First-principles data

HISS gives the (100) MgGaNO surface (Pca21) (11.2 Å thick film) an electron affinity of 2.54 eV.
r2SCAN+D3(BJ) predicts that a 2D form of manganese cobalt oxide MnCoO4 (C2/m) (3 layers thick) has an ionization potential of 8.16 eV.
r2SCAN+SOC gives the (010) surface of Pd3Ge (Pnma) (7.8 Å film) a calculated band gap of 0.00 eV.
TASK predicts that a substitutional Sb impurity at the S site (site 2 of 2) in scandium indium sulfide Sc3InS6 (R3) (1 out of 24) has a net spin moment of the cell of 1 μB and a largest spin moment on one atom of 0.335 μB.
HSE06 hybrid DFT gives a substitutional Ge impurity at the Si site in beta-potassium silanide (1 out of 8) a lattice constant a of 8.855 Å, a lattice constant b of 5.423 Å, a lattice constant c of 6.879 Å, a mean distance from the doped site to its 3 nearest neighbours of 1.608 Å and a change in volume per atom of 0.667 %.
DFT (PBEsol) gives the zirconium platinum silicide Zr4PtSi (P4/mcc) (remark: without LO-TO splitting) a top optical phonon of 327 cm⁻¹.
MS0 predicts that a neutral Pd vacancy (next to 2 Fe, 8 Pd and 2 Ti) in intermetallic Ti3FePd12 (P-6m2) (48 atoms/cell) has a net spin moment of the cell of 13.9 μB and a largest spin moment on one atom of 3.580 μB.
MACE-MPA-0 (machine-learned potential) gives a neutral Mg vacancy in intermetallic MgRhNiIn (F-43m) (supercell size: 32 atoms, reference: pure elements) a defect formation energy of 2.37 eV.
HSE06 hybrid DFT predicts that InAl3PAs3 (R3m) has a lattice constant a of 4.058 Å, a lattice constant c of 39.71 Å, a density of 3.971 g/cm³, a mean distance to the nearest neighbour of 2.444 Å and a shortest distance between two atoms of 2.358 Å.
DFT (PBEsol) gives the (010) NaHClBr surface (Cm) (6.6 Å thick film) an ionization potential of 6.56 eV.
DFT (PBEsol) predicts that the magnesium copper arsenide MgCuAs (P3m1) has a bulk modulus of 63 GPa.
SevenNet-0 (machine-learned potential) predicts that neutral Y on the Rh site in intermetallic Y3Rh2AgIn3 (P31m) (supercell size: 27 atoms, reference: pure elements) has a defect formation energy of 1.74 eV.
HSE06 hybrid DFT gives the (110) surface plane of niobium ruthenium germanide NbRu3Ge2 (P4/mmm) (10.6 Å thick film) (remark: doubtful: it includes the strain energy of another functional's geometry) a surface energy of 1.67 J/m².
rev-vdW-DF2 gives the tungsten vanadium sulfide WVS4 (Cm) a calculated band gap of 0.00 eV.
TASK predicts that a 2D form of Hf3Ti2Se8Te2 (Cm) (2 layers thick) (remark: doubtful) has a work function of 5.10 eV.
HSE06 hybrid DFT predicts that the zirconium aluminum silicide Zr2AlSi2 (Immm) has a density of states within about 0.2 eV of the Fermi level of 0.362 states/eV per atom.
HSE12s gives neutral S on the P site in a sheet of AlPSiS (48 atoms/cell) (remark: doubtful: the cell's symmetry or starting geometry may have kept it from a lower structure) an ionization potential of 4.53 eV.
DFT (PBEsol) predicts that the (11-20) intermetallic CoAuAgSn2 surface (P3m1) (4.3 Å thick film) (remark: doubtful) has a spin polarisation near the Fermi level of -4.44 %.
PET-OMat-S (machine-learned potential) predicts that a substitutional Ge impurity at the Al site (4-fold site) in palladium aluminum silicide PdAl4Si (R-3m) (1 out of 16) has a substitution energy of 0.44 eV.
HSE06 hybrid DFT gives a substitutional vanadium impurity at the Nb site (site 3 of 3) in HfNb3CN2 (C2) (1 out of 15) a density of states within about 0.4 eV of the Fermi level of 0.321 states/eV per atom.
DFT (PBEsol) gives intermetallic SrLa7 (Immm) a density of states within about 0.2 eV of the Fermi level of 1.559 states/eV per atom.
r2SCAN meta-GGA predicts that the (11-20) surface plane of barium zinc oxysulfide (BaZnOS) (P3m1) (4.0 Å thick film) has a surface energy of 0.48 J/m².
optB88-vdW gives Hf2CoSn (P21/m) (remark: doubtful: it includes the strain energy of another functional's geometry) an energy of formation of -0.34 eV per atom.
r2SCAN+D3(BJ) predicts that 1T-niobium diselenide has a lattice constant a of 3.482 Å, a lattice constant c of 6.253 Å, a density of 6.343 g/cm³, a mean distance to the nearest neighbour of 2.599 Å and a mean distance from Nb to its 6 nearest neighbours of 2.599 Å. In experiments on it, a = 3.53, c = 6.29 Å (CdI2 type, listed with 1050 C). In experiments on NbSe2 (hexagonal, high-temperature form), the density is 6.46 g/cm³.
MACE-MPA-0 (machine-learned potential) gives a neutral Zr vacancy in intermetallic Zr2Zn3 (P4/mbm) (Zr-rich case, periodic cell with 30 atoms) a defect formation energy of 2.50 eV.
r2SCAN+D3(BJ)-ATM predicts that neutral Sb on the P site (site 6 of 7) in ordered InP0.875Sb0.125 (R3m) (supercell size: 48 atoms, reference: pure elements) has a defect formation energy of 0.52 eV.
HSE06 hybrid DFT predicts that a substitutional In impurity at the Lu site in LiLuC2O6 (R-3) (1 out of 4) (remark: doubtful: it includes the strain energy of another functional's geometry) has a substitution energy of 5.44 eV.
HSE06 hybrid DFT gives the (11-20) ScTlGeBr6 surface (P312) (10.5 Å thick film) an electron affinity of 3.19 eV.
r2SCAN meta-GGA gives the (10-10) surface of La3Ir2PtSn3 (P-62m) (6.5 Å film) a mean distance to the nearest neighbour of 2.811 Å, a distance between the film's outermost nuclei of 5.232 Å and a shortest distance between two atoms of 2.673 Å.
DFT-LDA predicts that NaLiAg4Cl6 (Cmmm) has a volume of 19.0 Å³ per atom.
DFT (PBEsol) predicts that the (11-20) surface of Ca2NCl (P63/mmc) (3.6 Å film) has a surface energy of 0.73 J/m².
r2SCAN meta-GGA gives MgScTi4Ni6 (I4/mmm) an energy of formation of -0.38 eV per atom.